crystal; space group; system; experiment; theory; remark; computed band-gap energy [eV]
VCr5Co4 intermetallic; P4/mmm; -; -; PBEsol; -; 0.0
InBN2; R3; -; -; r2SCAN+D3(BJ); -; 0.0
ordered Ga0.5Al0.5N; P3m1; under biaxial strain of +2.4% in the (0001) plane, other dimensions fixed; -; GW (G0W0@PBE); -; 3.8
Au2Cs2Br5I; Fmm2; -; -; PBE+D3; -; 0.2
La2Y2Si3; P-6m2; at 4.5 GPa; -; LDA (VWN); -; 0.0
Mo2S2SeTe; P3m1; under uniaxial strain of +2% in the [11-20] direction; -; GW (G0W0@PBE); -; 0.6
GaAl5PAs5; P3m1; -; -; r2SCAN; -; 0.0
fluorite-type niobium dihydride; Fm-3m; -; -; PW91; -; 0.0
ordered Si0.5Ge0.5; C2/c; -; Si0.5Ge0.5 (alloy, amorphous): optical gap 1.45 eV (film, hydrogenated a-Si,Ge:H, about 50 at.% Ge, glow discharge, Tauc plot); optB86b-vdW; -; 0.0
barium lead zirconium oxide (BaPbZr2O6); P4/mmm; -; -; rSCAN; -; 3.8
W2Nb2SSe7; P3m1; P = 4 GPa; -; r2SCAN+D3(BJ); -; 0.0
AlB7N8; Imm2; at 1.5 GPa; -; r2SCAN+rVV10; -; 3.1
gallium aluminum arsenide (Ga2Al5As7); C2; ε_biax = +1.5% in the (100) plane; -; PBE; -; 1.3
Sn2SSe; R-3m; -2% biaxial strain in the (10-10) plane; -; PW91; -; 0.0
lead tin titanium oxide (Pb2SnTiO6); Imm2; -; -; HSE06; -; 4.2
scandium indium aluminum nitride (ScInAlN3); I4mm; under uniaxial strain of +2% in the [110] direction; -; WC; -; 0.8
lanthanum gallium selenide (LaGaSe3); Imma; -; -; PBE+D3(BJ); -; 0.0
lead mercury telluride (PbHgTe2); P3m1; -; -; LDA (VWN); -; 0.2
fluorite titanium dioxide; Fm-3m; P = 6 GPa; TiO2 (TiO2(B)): band gap 3.0 eV (n-type); GFN1-xTB (tight binding); -; 0.4
SnPb4S4Te; R3m; under uniaxial strain of +3% in the [010] direction; -; HSE03; -; 0.3
LiBrF; I4/mmm; -; -; LDA; doubtful: the gap is so narrow that the bands may be crossed or inverted; 0.0
GaGe2SbTe5; P3m1; with the lattice vectors of ScGe2SbTe5; -; HSE03; -; 0.0
alpha-SnCN2H5I3; Amm2; under uniaxial strain of -1.5% in the [010] direction; -; HSE06@PBE; -; 1.2
rock-salt barium oxide; -; -; band gap 4.2 eV (single crystal); HSE06; -; 3.3
ordered Sc0.5Ga0.5N; P-4m2; under uniaxial strain of +3% in the [100] direction; -; LDA; -; 2.0
HfSSe; -; sheet, +1.6% uniaxial strain along a shortest lattice vector, other dimensions held; -; LDA; -; 0.7
Ag5CuSn2 intermetallic; Pmm2; ε_biax = -3% in the (010) plane; -; PBEsol; -; 0.0
silver thiogallate (AgGaS2); R3m; -; AgGaS2 (I-42d): band gap 2.73 eV (direct); mBJ; -; 1.9
ordered SnS0.5Se1.5; P-3m1; ε_biax = +1% in the (0001) plane; -; HSE06@PBE; -; 1.3
pre-perovskite PbTiO3; I4/m; -1% uniaxial strain along [001]; -; PBE; -; 2.5
strontium scandium tantalum oxide (Sr2ScTaO6); P4/mmm; -; -; PBE; -; 1.4
yttrium indium nitride (YInN2); C2/m; R-3m-type ordering; -; PBEsol; -; 1.6